DFT results

compound	symmetry	system	functional	remark	result
BaB6	Pm-3m	-	revPBE+D3(BJ)	without LO-TO splitting	highest phonon wavenumber at q = 0 (without LO–TO splitting) 1162 cm⁻¹
TiFeO4	C222	+1.5% uniaxial deformation along [110]	DFT-PBEsol	-	mean atomic volume 10.8 Å^3/atom
germanium monoselenide	-	sheet	DFT-PBEsol	-	mean in-plane stiffness (2D Young's modulus) 47.09 N/m
HfPtS2Te2	-	sheet, +2% uniaxial strain in its plane, at right angles to a shortest lattice vector	PET-MAD-S 1.6 (machine-learned potential)	-	elastic strain energy 1.890 meV/atom; σ_2D (uniaxial, tensile positive) 0.781 N/m
zirconium diselenide	P-3m1	under 3 GPa pressure	GFN1-xTB (tight binding)	doubtful: it relaxed to a cell whose proportions differ from the given one's by over 8%	elastic constant C44 13.25 GPa; Poisson's ratio from the Hill-averaged bulk and shear moduli 0.336
ordered Ge0.25Si0.75O2	C2	-	optB88-vdW	-	electron band mass 0.69 mₑ
ZrSiC2	R3m	+3% isotropic strain within the (0001) plane	DFT-PBE	-	minimum optical phonon frequency ω_min at the Γ point (imaginary modes negative) 147.9 cm⁻¹
ZrNbN2	P-6m2	+4.5% uniaxial deformation along [11-20]	DFT (LDA)	-	minimum optical phonon frequency ω_min at the Γ point (imaginary modes negative) 148.1 cm⁻¹